Simulation summary

[LAK ΔSCF on r²SCAN geometries] amorphous In-Ga-Zn oxide (In:Ga:Zn = 2:1:1), O atom (neighbours Ga at 1.90 Å (which has 4 O), In at 2.06 Å (4 O), In at 2.14 Å (6 O); 2.94 Å from the defect) at an O vacancy holding one H (charge +1; as H on metal; the missing O was bonded to 1 In, 1 Ga and 1 Zn; nearest metals Ga at 1.8 Å, In at 2.3 Å, Zn at 2.6 Å, Ga at 3.3 Å and Zn at 3.5 Å) (remark: not checked against measurements; a learned potential made the glass; without the cell's charged background, about 0.2 eV higher per unit of positive charge): ΔEB(O 1s) with respect to the pristine-film O average = 0.12 eV
[r²SCAN + Boltzmann transport with a constant relaxation time] Hf2PdH2 (I4/mmm), r2SCAN structure (remark: this method missed its lab check on Hall coefficients for a constant mean free path; a component's sign depends on the scattering that is assumed): weak-field ordinary Hall coefficient at 295 K with the magnetic field along the a axis = -1.01 ×10⁻¹⁰ m³/C, RH (ordinary, B → 0, B ∥ c, T = 295 K, negative if electron-like) = 0.554 ×10⁻¹⁰ m³/C, directionally averaged low-field Hall coefficient R0 at T = 295 K = -0.491 ×10⁻¹⁰ m³/C
[rev-vdW-DF2] reaction MoH2(EtCp)2(g) + 14 H2O2(g) → Mo(s) + 14 CO2(g) + 24 H2(g) (remark: this method missed its lab check, putting depositions too far uphill): E_elec(products) − E_elec(reactants) = -34.37 eV, ΔG at 200 °C with each gas at 1 bar = -51.77 eV, ΔG at 300 °C with each gas at 1 bar = -54.47 eV, ΔG at 400 °C with each gas at 1 bar = -57.21 eV
[r²SCAN+rVV10 with PBEsol's Born charges and ε∞] perovskite BaZrO3, (111) film at +2% biaxial strain, space group R-3c, pseudocubic axes a ≤ b ≤ c, single domain at 0 K and fixed strain (remark: not checked against measurements): mean static relative permittivity = 62.4, static εr perpendicular to the film surface = 49.9, static εr (E ∥ a) = 62.0, static dielectric tensor component εbb = 62.6, static dielectric constant along c = 62.6
[r²SCAN] melt-quenched amorphous InGaZnO₄ (quench rate 270 K/ps), Zn atom (bonded to 3 O; to 4 O without the defect; 3.73 Å from the defect) at an O vacancy (charge +2; the missing O was bonded to 1 In, 1 Ga and 1 Zn; nearest metals Zn at 2.1 Å, In at 2.5 Å, Ga at 3.0 Å, Ga at 3.1 Å and Ga at 3.5 Å) (remark: not checked against measurements; a learned potential made the glass; without the cell's charged background, about 0.2 eV higher per unit of positive charge; with the core hole its sign may differ): initial-state Zn 1s core-level shift (CLS) from the mean Zn binding energy in the defect-free film = 0.32 eV, defect-induced initial-state shift in the Zn 1s binding energy of the same atom = 0.12 eV
[DD-r²SCAN] m-hafnium oxide, interstitial F atom adjacent to an interstitial H atom (Fᵢ–Hᵢ), spin magnetic moments of 1 and 0 μB in charge states -1 and -2, respectively, metastable in charge state -2 (remark: one charge is never the lowest (negative U); the pair isn't bound at some charges; the host also self-traps holes; such values missed their lab check): FWHM at 0 K of the luminescence from hole capture by a centre of charge -2 = 0.48 eV
[PBE0-D3(BJ)/SMD//B3LYP-D4 with no outer waters] reaction of [TaF₂(OH)₄]⁻ with HF in water to give [TaOF₃(OH)(H₂O)]⁻ and H₂O (remark: not checked against measurements, and ωB97M-V/SMD's mean absolute error on binding constants is 8.1 log units): logarithm of the equilibrium constant (log_10 K) at 25 °C = 10.0
[transition-state theory on r²SCAN+rVV10] a-TiO₂, reaction Ti-O + NH3 → Ti-NH2 + H-O of one molecule with one Ti-O bond, attack on the Ti of an TiO5 unit at one 1.92 Å bond chosen for a low saddle point, leaving O shared by 3 Ti at 105° and 114° to that bond (remark: not checked against measurements; a learned potential made the glass; other bonds change too; may be several orders of magnitude too high; the search is unsure in glasses with a metal; includes the molecule's move from another atom, where it may react more easily; the attacked bond doesn't fully break; no tunnelling or back reaction): log10(k/s⁻¹) at 25 °C, with the molecule already next to the bond = -5.2
[r²SCAN+rVV10//rev-vdW-DF2] HfGa2-type TiAl₂: E_form = -0.48 eV atom⁻¹
[r²SCAN+rVV10] GeCl4 adsorbed on bare Si(100), with buckled dimers (p(2×2)), coverage 0.85 per nm², reacted: split into GeCl2 (on Si) and 2 × Cl (on Si), 2 Ge-Cl bonds opened (remark: this method missed its lab check; other products may be lower): reactive chemisorption energy, gas-phase reference (negative = exothermic) = -4.94 eV
[optB88-vdW//rev-vdW-DF2] the reaction SiCl3CH3* → SiCl2CH3* + Cl* on Ir(111) (remark: not checked against measurements): reaction energy for separately adsorbed reactants and products = -1.22 eV
[r²SCAN] C11b MoSi2(110) / 4 atomic planes of hcp Ti(0001) / C11b MoSi2(110) junction, stacking sequence from the bottom, 3:7:3 surface-cell match, coherency strain at most 0.6%, relative azimuthal rotation of close-packed rows between neighbours 19° then 19° (remark: an idealized interface): interlayer spacing (between the Ti and the upper MoSi2) = 2.30 Å, minimum interatomic distance d_min(Ti–Si) between Ti and the upper MoSi₂ slab = 2.44 Å, minimum interatomic distance d_min(Ti–Mo) between Ti and the upper MoSi₂ slab = 2.61 Å
[scalar-relativistic PBE0] two-atom system of uncharged Mg and Cr in free space, spin-polarized (unrestricted), lowest state found (remark: unlike r2SCAN's): net number of unpaired spins at a separation of 1.5 Å = 6
[rev-vdW-DF2] W(110) with adsorbed CH₃N(CH)CH₃: closest C(ads)–W(surf) contact = 2.14 Å, closest H(ads)–W(surf) contact = 2.14 Å, closest N(ads)–W(surf) contact = 2.23 Å, d(C–H) in the adsorbate = 1.15 Å, r_max(C–N), adsorbate-internal bonds = 1.48 Å
[rev-vdW-DF2] Ni(111) with adsorbed HCOOH: ΔZPVE on adsorption = 0.01 eV, adsorbate net charge from Bader charge analysis = -0.05 e, adsorption-induced work function shift Δφ for a surface area of 0.85 nm² per adsorbate = -0.76 eV, ω_max of the adsorbate (harmonic) = 3001 cm⁻¹
[ωB97X-D3(BJ)] gas-phase reaction MoO2Br2 + Si(OOH)(OSiH3)3 → MoO2(OOSi(OSiH3)3)Br + HBr, second reactant: a molecular model of a hydroperoxide; surface modeled: silica (remark: the new group bends back onto the metal, which a surface may not allow): Mo-O distance (new bond, first product) = 1.96 Å, Mayer's bond order for the new molybdenum-oxygen bond in the first-listed product = 0.71, q_Mo (Hirshfeld, product 1) = 0.88 e
[optB88-vdW//rev-vdW-DF2] Al(Me-amd)I2 surface species on Al/Ni-terminated NiAl(110), Me-amd: N,N'-dimethylacetamidinate (remark: the same calculation in rev-vdW-DF2 missed its lab check; some starts fell apart, so it may be short-lived): adsorbate binding energy (negative = attractive) = -1.83 eV, ΔEf (vs. Al(s), CH₄(g), NH₃(g), HI(g), H₂(g)) = -0.96 eV
[RPBE-D3//r²SCAN+rVV10] SiMe3(NMe2) adsorbed on a free sheet of graphene, coverage 0.77 per nm², intact (remark: not checked against measurements): electronic adsorption energy ΔE_ads, exothermic negative = -0.53 eV
[CCSD(T)//ωB97X-D3(BJ)] gaseous CrOBr3, name: tribromooxochromium (remark: not checked against measurements; a large triples correction; a ground state's spin is unsure): IP_ad = 9.17 eV
[DD-r²SCAN] alpha-quartz silica, vacant O site adjacent to a vacant Si site (VO–VSi), spin magnetic moments of 0 and 1 μB in charge states 0 and -1, respectively, metastable in charge state -1: (0/-) charge transition level above the VBM = 5.33 eV, (0/-) charge transition level below the CBM = 5.25 eV
[r²SCAN] tantalum (Im-3m), under equibiaxial tensile strain in the (100) plane, relaxed along the normal: Ta–Ta bond length (most elongated bond, biaxial strain ε = 14%) = 3.765 Å, Ta–Ta bond length (most elongated bond, biaxial strain ε = 15%) = 3.798 Å, Ta–Ta bond length (most elongated bond, biaxial strain ε = 15.2%) = 3.807 Å, Ta–Ta bond length (most elongated bond, biaxial strain ε = 15.5%) = 3.815 Å, Ta–Ta bond length (most elongated bond, biaxial strain ε = 15.8%) = 3.823 Å, Ta–Ta bond length (most elongated bond, biaxial strain ε = 16%) = 3.831 Å
[r²SCAN] added nitrogen atom in amorphous TiSi, in one cell, at the highest saddle of the easiest endless path, with nearby atoms Si 1.81, Si 1.89, Ti 2.03, Ti 2.07, Ti 2.24 Å away, without zero-point energy (remark: not checked against measurements; for H in metallic glasses such barriers are mostly above the measured ones; a learned potential made the glass): overall activation barrier per atom for permeation from N₂ in the gas phase = 0.21 eV, Ea,diff = 2.59 eV
[r²SCAN] In-Ga-Zn oxide (amorphous, 2:1:2 metal atomic ratio), O vacancy holding one H (charge 0; as H on metal; the missing O was bonded to 1 In, 1 Ga and 1 Zn; nearest metals Ga at 1.8 Å, Zn at 1.9 Å, In at 2.7 Å, Zn at 3.0 Å and Zn at 3.3 Å) (remark: not checked against measurements; a learned potential made the glass; it may ionize in a larger cell; this form is never the stable one in HSE06): standard deviation of the full EPR spectrum due to In, Ga and H hyperfine splittings = 669.9 mT, standard deviation σ of the entire In, Ga and H hyperfine pattern in ESR after removing the nucleus with the largest contribution = 26.1 mT, participation ratio P of the spin distribution (~160-atom cell, whole cell = 1) = 0.033
[r²SCAN-D4//ωB97X-D3(BJ)] gas-phase dissociative ionization e⁻ + Ru(C4H6) → Ru⁺ + 1,3-C4H6 + 2 e⁻, ligand: butadiene (remark: not checked against measurements; an atom's spin-orbit lowering may be too small): thermochemical threshold Eth(0 K) = 9.96 eV